Formula & Space group & Case & Functional & Remark & IP [eV] \\
\hline
Na3LaCl6 & R-3 & (11-20) surface, 7.0 Å film & PBEsol+D3(BJ) & - & 6.75 \\
BaPdO$_3$ & No. 186 & (11$\bar{2}$0) facet, 11.3 Å thick layer & PBEsol & - & 4.84 \\
Pt$_3$TeS$_4$Se & - & 2D form & r2SCAN & doubtful & 5.69 \\
PdSeO$_3$ & - & neutral Pd vacancy (V$_{\mathrm{Pd}}$) in a sheet, 40-atom host supercell & r2SCAN & - & 5.82 \\
kermesite (Sb2OS2) & P-1 & sheet, 1 layer & vdW-DF3-opt2 & - & 5.50 \\
MgBeSe$_2$ & No. 8 & (010) facet, 5.8 Å thick layer & PBEsol & - & 5.91 \\
WMoS$_3$Te & No. 8 & 2D form, 2-layer slab & r2SCAN & doubtful & 6.00 \\
LiAgC$_2$ & No. 187 & (11$\bar{2}$0) facet, 9.4 Å thick layer & PBEsol & - & 5.93 \\
SrBe$_2$PAs & No. 107 & (100) facet, 3.7 Å thick layer & HSE03 & doubtful: the cells may differ in a second way, such as a distortion that only some of them made, so their differences needn't come from the stated change & 4.83 \\
PtS2 & Pbca & sheet, 3 layers & vdW-DF-cx & - & 5.43 \\
C3NH5Br & - & I substituting for Br in a sheet, 1 in 4 & HSE06 & doubtful & 7.15 \\
Al$_2$GaP$_2$As & No. 44 & (010) facet, 7.8 Å thick layer & r2SCAN & - & 5.70 \\